Compound  Case  Theory  Remark  out-of-plane electric field in the film (negative when opposite to the polarization) [MV/cm]
short-circuited W(110)/Pca2_1-Hf0.5Zr0.5O2(001)/W(110) heterostructure  abrupt-interface single-domain slab with 8 cation planes, ordered cation arrangement, film lattice imposed in plane on bcc W, zero of polarization at cubic fluorite, 1/2 N inserted at the top interface per topmost cation, P toward the bottom electrode  r2SCAN+rVV10  not checked against measurements  0.6
a shorted capacitor of tetragonal (P4mm) BaTiO3 (001) between RuO2-ended SrRuO3(001) electrodes  25 cation planes thick, ending in BaO, cubic perovskite SrRuO3 strained to fit the film, abrupt single-domain model  PBEsol on r2SCAN+rVV10 geometries  not checked against measurements; sensitive to spin; a band edge is near the Fermi level in r2SCAN+rVV10, so carriers may spill into the film  -1.7
short-circuited Mo(110)/Pca2_1-Hf0.5Zr0.5O2(001)/Mo(110) heterostructure  8 cation planes thick, ordered alloy, bcc Mo strained to fit the film, abrupt single-domain model, polarization counted from cubic fluorite, with 1/6 O removed for each outermost cation at its top interface, polarized away from the top interface  RPBE on r2SCAN+rVV10 geometries  not checked against measurements  -1.4
short-circuited Ru(0001)/Pca2_1-Hf0.5Zr0.5O2(111)/Ru(0001) heterostructure  6-cation-layer ordered-alloy film, hcp Ru coherently strained to it, single domain, abrupt interfaces, cubic fluorite as the polarization reference, 1/2 N added at the top contact per cation of the outermost layer, polarized upward  PBEsol on r2SCAN+rVV10 geometries  not checked against measurements  1.9
shorted thin-film capacitor of wurtzite-structured Al0.67Sc0.33N(0001) with Ti-terminated TiN(111) as top and bottom electrodes  10-cation-plane alloy slab with ordered zigzag chains of the minor cation, TiN in the NaCl structure epitaxially strained to the slab, atomically abrupt contacts, no domain walls  LDA on r2SCAN+rVV10 geometries  not checked against measurements; the electrode is strained by up to 5.6%  4.2
a shorted capacitor of tetragonal (P4mm) PbTiO3 (001) between RuO2-ended SrRuO3(001) electrodes  17 cation planes thick, ending in PbO, at -2% biaxial strain, cubic perovskite SrRuO3 strained to fit the film, abrupt single-domain model  RPBE on r2SCAN+rVV10 geometries  not checked against measurements; sensitive to spin; carriers spilled into the film in r2SCAN+rVV10, so barriers and fields reflect a pinned band edge, not the interface  -4.7